DFT results

Formula; Space group; System; Theory; Result
monoclinic VPt3S4Se4; Pm; sheet, 2 layers; r2SCAN+D3(BJ); cleavage energy 0.50 J m-2
PdNb2Te6 (palladium niobium telluride); -; substitutional tin impurity at the niobium site in a sheet, 1 in 6; PBEsol; electronic density of states near the Fermi level (within about 0.4 eV) 0.430 states/eV per atom